DFT results

We ran DFT-r2SCAN on Zr4NiCu (Cmmm) and found that its average QTAIM atomic volume of Zr is 18.1 Å3, its average QTAIM atomic volume of Ni is 20.0 Å3 and its average QTAIM atomic volume of Cu is 19.0 Å3. When Sr3MgRu2O9 (P-3m1) is calculated with DFT-r2SCAN, the average QTAIM atomic volume of Sr is 15.8 Å3, the average QTAIM atomic volume of Mg is 4.3 Å3, the average QTAIM atomic volume of Ru is 9.4 Å3 and the average QTAIM atomic volume of O is 12.5 Å3. When La2Cu2Zn (C2/c) is calculated with DFT-r2SCAN, the average QTAIM atomic volume of La is 24.3 Å3, the average QTAIM atomic volume of Cu is 19.7 Å3 and the average QTAIM atomic volume of Zn is 22.0 Å3. When Sr2C3 (Fdd2) is calculated with DFT-r2SCAN, the average QTAIM atomic volume of Sr is 19.7 Å3 and the average QTAIM atomic volume of C is 18.3 Å3. We ran DFT-r2SCAN on W4Ir5Ga (P4/mmm) and found that its average QTAIM atomic volume of W is 13.1 Å3, its average QTAIM atomic volume of Ir is 16.9 Å3 and its average QTAIM atomic volume of Ga is 10.2 Å3. We ran r²SCAN+U on BaCoPuO5 (C2/c) and found that its average QTAIM atomic volume of Ba is 24.9 Å3, its average QTAIM atomic volume of Co is 12.0 Å3, its average QTAIM atomic volume of Pu is 13.9 Å3 and its average QTAIM atomic volume of O is 15.7 Å3. We ran DFT-r2SCAN on SrLaCo2Si2 (P4mm) and found that its average QTAIM atomic volume of Sr is 23.8 Å3, its average QTAIM atomic volume of La is 34.1 Å3, its average QTAIM atomic volume of Co is 14.2 Å3 and its average QTAIM atomic volume of Si is 23.7 Å3. When Rh3PtSn2 (Pmc21) is calculated with DFT-r2SCAN, the average QTAIM atomic volume of Rh is 16.4 Å3, the average QTAIM atomic volume of Pt is 18.2 Å3 and the average QTAIM atomic volume of Sn is 14.4 Å3. When C15H14BrNO3 (P-1) is calculated with r²SCAN+rVV10, the average QTAIM atomic volume of C is 9.0 Å3, the average QTAIM atomic volume of H is 6.2 Å3, the average QTAIM atomic volume of O is 13.0 Å3, the average QTAIM atomic volume of N is 22.9 Å3 and the average QTAIM atomic volume of Br is 34.1 Å3. We ran DFT-r2SCAN on YNi4CuSn2 (R-3m) and found that its average QTAIM atomic volume of Y is 15.8 Å3, its average QTAIM atomic volume of Ni is 14.9 Å3, its average QTAIM atomic volume of Cu is 11.5 Å3 and its average QTAIM atomic volume of Sn is 18.9 Å3. We ran r²SCAN+U on BaMn2FeSi2O9 (C2) and found that its average QTAIM atomic volume of Ba is 23.2 Å3, its average QTAIM atomic volume of Mn is 9.7 Å3, its average QTAIM atomic volume of Fe is 8.8 Å3, its average QTAIM atomic volume of Si is 2.8 Å3 and its average QTAIM atomic volume of O is 14.7 Å3. When BaScPt2Ga2 (P-3m1) is calculated with DFT-r2SCAN, the average QTAIM atomic volume of Ba is 28.0 Å3, the average QTAIM atomic volume of Sc is 10.6 Å3, the average QTAIM atomic volume of Pt is 28.6 Å3 and the average QTAIM atomic volume of Ga is 17.9 Å3. We ran DFT-r2SCAN on Y2Au4ZnGa3 (P-4m2) and found that its average QTAIM atomic volume of Y is 16.7 Å3, its average QTAIM atomic volume of Au is 25.3 Å3, its average QTAIM atomic volume of Zn is 14.4 Å3 and its average QTAIM atomic volume of Ga is 15.4 Å3. When Sr2Ca(BO3)2 (R-3m) is calculated with DFT-r2SCAN, the average QTAIM atomic volume of Sr is 17.1 Å3, the average QTAIM atomic volume of Ca is 11.4 Å3, the average QTAIM atomic volume of B is 1.6 Å3 and the average QTAIM atomic volume of O is 15.5 Å3. We ran DFT-r2SCAN on Pt6Zn5Al (Immm) and found that its average QTAIM atomic volume of Pt is 19.0 Å3, its average QTAIM atomic volume of Zn is 10.2 Å3 and its average QTAIM atomic volume of Al is 4.8 Å3. We ran DFT-r2SCAN on Y2NiGa3 (Cm) and found that its average QTAIM atomic volume of Y is 15.9 Å3, its average QTAIM atomic volume of Ni is 18.8 Å3 and its average QTAIM atomic volume of Ga is 21.2 Å3.